Calculated properties

Calculations on the oxygen monovacancy (V_O) in GaInO₄Zn (R3m) (ordered model, (1 Ga + 3 In)-coordinated O site, neutral, 1e20 defects/cm³) with PBEsol (partly with r2SCAN force constants) + T-matrix and Boltzmann transport (remark: the same calculation in r2SCAN missed its lab check; the real, disordered material conducts heat much less well; a lower structure may have been missed; this charge state may not be the stable one) yield an average inverse phonon lifetime due to defects at 0.5 THz of 0.13 ns⁻¹, an average inverse phonon lifetime due to defects at 1 THz of 2.4 ns⁻¹ and an average inverse phonon lifetime due to defects at 1.5 THz of 17 ns⁻¹.
Calculations on As_{N} in β-N₄Si₃ (P6₃/m) (6h N site, charge -2, As relaxed off the site, no free-carrier scattering, 1e20 defects/cm³) with PBEsol (partly with r2SCAN force constants) + T-matrix and Boltzmann transport (remark: the same calculation in r2SCAN missed its lab check on dopants that give free carriers; the defect's scattering is probably a little low; this method makes the pure crystal's conductivity far too high) yield an average inverse phonon lifetime due to defects at 2 THz of 3.3 ns⁻¹, an average inverse phonon lifetime due to defects at 3 THz of 140 ns⁻¹, an average inverse phonon lifetime due to defects at 4 THz of 120 ns⁻¹, an average inverse phonon lifetime due to defects at 6 THz of 200 ns⁻¹, an average inverse phonon lifetime due to defects at 8 THz of 230 ns⁻¹ and an average inverse phonon lifetime due to defects at 12 THz of 220 ns⁻¹.
With PBEsol (partly with r2SCAN force constants) + T-matrix and Boltzmann transport, we obtain for As_{In} in ZB InP (charge +1, 1 unpaired electron, no free-carrier scattering, 1e20 defects/cm³) (remark: the same calculation in r2SCAN missed its lab check on dopants that give free carriers; the defect's scattering is probably a little low; leaves out scattering by the defect's spin or reorientation; from a small supercell, whose images affect the defect strongly) an average inverse phonon lifetime due to defects at 0.5 THz of 0.17 ns⁻¹, an average inverse phonon lifetime due to defects at 1 THz of 4.6 ns⁻¹, an average inverse phonon lifetime due to defects at 1.5 THz of 54 ns⁻¹, an average inverse phonon lifetime due to defects at 2 THz of 48 ns⁻¹ and an average inverse phonon lifetime due to defects at 3 THz of 29 ns⁻¹.
With HSE06 (partly with r2SCAN force constants) + T-matrix and Boltzmann transport, we obtain for Cl_{C} in zinc-blende CSi (charge +2, 1 unpaired electron, no free-carrier scattering, 1e20 defects/cm³) (remark: the same calculation in r2SCAN missed its lab check on dopants that give free carriers; the defect's scattering is probably a little low; leaves out scattering by the defect's spin or reorientation; from a small supercell, whose images affect the defect strongly) an average inverse phonon lifetime due to defects at 2 THz of 0.20 ns⁻¹, an average inverse phonon lifetime due to defects at 3 THz of 1.3 ns⁻¹, an average inverse phonon lifetime due to defects at 4 THz of 6.8 ns⁻¹, an average inverse phonon lifetime due to defects at 6 THz of 230 ns⁻¹, an average inverse phonon lifetime due to defects at 8 THz of 150 ns⁻¹ and an average inverse phonon lifetime due to defects at 12 THz of 97 ns⁻¹.